Computed values

formula	system	theory	remark	result
a (110) superlattice of perovskite SrZrO3 and BaZrO3	1 and 1 cation planes in turn, stress-free, space group P42mc, pseudocubic axes a ≤ b	DFT-LDA	not checked against measurements; functionals disagree on whether it's polar	mean Zr polar displacement ⟨ua⟩ 0.000 Å; average polar displacement of Zr along b 0.000 Å; mean Zr polar displacement ⟨uc⟩ 0.024 Å
perovskite BaZrO3 with 1 La_Ba and 1 Li_Ba substitutions in 8 formula units	most stable of the arrangements considered, mechanically free, symmetry Pm, pseudocubic a, b, c from shortest to longest	DFT-LDA	not checked against measurements; includes local shifts around the defects	mean Zr polar displacement ⟨ua⟩ 0.000 Å; average polar displacement of Zr along b 0.020 Å; mean Zr polar displacement ⟨uc⟩ 0.035 Å
perovskite SrZrO3 with 2 Nd substituting for Sr and 1 Sr vacancy per 8 formula units	most stable of the arrangements considered, mechanically free, symmetry Pm, pseudocubic a, b, c from shortest to longest	DFT-LDA	not checked against measurements; includes local shifts around the defects	mean Zr polar displacement ⟨ua⟩ 0.031 Å; average polar displacement of Zr along b 0.000 Å; mean Zr polar displacement ⟨uc⟩ 0.034 Å; ionic polarisation using formal charges 10.7 μC cm⁻²
perovskite BaZrO3 with 2 Gd substituting for Ba and 1 Ba vacancy per 8 formula units	minimum-energy configuration among those tried, full stress relaxation, space group 25, pseudocubic axes a ≤ b ≤ c	r²SCAN+rVV10	not checked against measurements; includes local shifts around the defects	mean Zr polar displacement ⟨ua⟩ 0.081 Å; average polar displacement of Zr along b 0.000 Å; mean Zr polar displacement ⟨uc⟩ 0.000 Å